DFT results

According to r2SCAN on HSE06 geometries, substitutional carbon adjacent to substitutional antimony in silicon (charge 0, spin 1/2, about C3v symmetry, nucleus: Si with 4 Si at 2.35 to 2.37 Å, 5.63 Å from the atom with the most spin, mean of 3 alike) (remark: the isotropic part lacks core polarization) has a Fermi-contact hyperfine coupling a for silicon-29 of -22.1 MHz and an axial spin-dipolar term b of the ²⁹Si A-tensor (A∥ = a_iso + 2b) of -0.88 MHz.
According to r2SCAN with HSE06 band edges, substitutional tin on the strontium site in cubic perovskite strontium titanate (remark: the host's gap is unsure) has a trap level E_t − E_v (2+/0) of 2.07 eV and a trap depth E_c − E_t (2+/0) of 1.26 eV.
According to r2SCAN with semicore states, an O atom (bonded to 1 In and 3 Zn at 1.95 to 2.14 Å) in a-In-Zn-O (cation ratio In:Zn = 1:1) (non-defective cell, melt-quench realization 2) (remark: such values missed their lab check; a learned potential made the glass) has a nuclear quadrupole coupling constant C_Q of ¹⁷O of -1.75 MHz.
At the r2SCAN+rVV10//rev-vdW-DF2 level, the reaction between surface-bound AlF and H that leaves Al and HF adsorbed on a RuAl(100) surface terminated by aluminum (remark: this method puts whole depositions too far uphill) shows an energy of reaction with all species adsorbed separately of 1.92 eV.